Simulation summary

HSE06 on r2SCAN geometries predicts that a Ga atom (neighbours O at 1.87, 1.90, 1.99 and 2.01 Å; nearest metal Ga at 2.75 Å; 2.1 Å from the defect) with the most spin in its sphere at interstitial H (charge 0; as a hydroxyl; nearest metals Ga at 2.1 Å, Ga at 2.5 Å, Ga at 2.6 Å, Ga at 3.0 Å and Ga at 3.0 Å) in Ga₂O₃ in the amorphous state (remark: not checked against measurements; a learned potential made the glass; it may ionize in a larger cell; this method's Ga and In couplings were 30 to 70% too small in two measured radicals; the isotropic part lacks core polarization; this form is never the stable one in HSE06) has a ⁶⁹Ga isotropic hyperfine coupling constant of 2688 MHz, a gallium-69 principal hyperfine value of least magnitude of 2619 MHz, an intermediate-magnitude principal value of the ⁶⁹Ga hyperfine tensor of 2620 MHz and a principal ⁶⁹Ga hyperfine coupling constant of largest magnitude of 2825 MHz.